Formula	Symmetry	System	Method	Remark	Result
H_i defect in amorphous In-Zn oxide, cation ratio In:Zn = 5:1	-	number of atoms: 174, sample index: 6, Fermi level: CBM, reference: ½H2	HISS	a learned potential made the glass; the activation energy is too high, to judge by measurements	lowest formation energy plus long-range migration barrier (charge +1) -0.01 eV
Ti2AlN	P63/mmc	MAX-phase structure, in shear on (0001) along [2-1-10], other stresses relaxed	GGA-PBEsol	-	true shear stress (at 15.1% shear strain) 13.6 GPa; true shear stress (at 15.8% shear strain) 13.6 GPa; true shear stress (at 16.6% shear strain) 13.4 GPa; true shear stress (at 17.5% shear strain) 13.0 GPa